Computed values

Crystal	Symmetry	System	Method	Result
WPtCu	P4/nmm	-	r²SCAN	c-axis resistivity scaling figure of merit (ρ0λ) 26.16 10⁻¹⁶ Ω m²
Ca2Mg3Au	R-3m	-	GGA-PBEsol	c-axis resistivity scaling figure of merit (ρ0λ) 13.27 10⁻¹⁶ Ω m²; Poisson's ratio (Voigt–Reuss–Hill average) 0.288; polycrystalline longitudinal elastic wave velocity vl 4.165 km s⁻¹; speed of sound (shear waves, polycrystal) 2.273 km s⁻¹; Debye temperature (elastic) 260.0 K
MgSc2Pd3	P4/mmm	-	r²SCAN	c-axis resistivity scaling figure of merit (ρ0λ) 7.892 10⁻¹⁶ Ω m²
AgAuIn4	P4/mmm	on the lattice of NiAuIn4	r²SCAN	c-axis resistivity scaling figure of merit (ρ0λ) 10.16 10⁻¹⁶ Ω m²